orthorhombic Mn2Fe2N (Cmmm), -0.75% [001] uniaxial strain
functional: DFT-PBEsol
maximum first-shell Mn–neighbour separation r_max: 1.937 angstrom
average transverse strain: 0.175 %

orthorhombic MnFe2Pt4Ni5 (Pmmm), +2% [100] uniaxial strain
functional: DFT-PBEsol
maximum first-shell Mn–neighbour separation r_max: 2.614 angstrom
average transverse strain: -0.690 %

orthorhombic MnFeNi2P2 (Pmn2_1), -1% [100] uniaxial strain
functional: DFT-PBE
maximum first-shell Mn–neighbour separation r_max: 2.377 angstrom
average transverse strain: 0.389 %

orthorhombic manganese (Mn) (Fmmm)
functional: DFT-PBE
maximum first-shell Mn–neighbour separation r_max: 2.852 angstrom

MnCoGeSi (P21), +1% biaxial strain in the (001) plane
functional: DFT-PBEsol
maximum first-shell Mn–neighbour separation r_max: 2.877 angstrom
strain component in the direction normal to (001): -0.655 %

orthorhombic RbVMnO6 (Imma), (100) in-plane biaxial strain of +0.75%
functional: DFT (LDA)
maximum first-shell Mn–neighbour separation r_max: 1.785 angstrom
strain component in the direction normal to (100): -0.415 %

hexagonal manganese telluride (MnTe) (P6_3/mmc), sheared by +1.5% between the [0001] and [1-100] axes
functional: DFT-PBEsol
remark: doubtful
maximum first-shell Mn–neighbour separation r_max: 3.120 angstrom

monoclinic MnCoSb4 (P2/m), -2% [100] uniaxial strain
functional: DFT-PBEsol
maximum first-shell Mn–neighbour separation r_max: 2.603 angstrom
average transverse strain: 0.963 %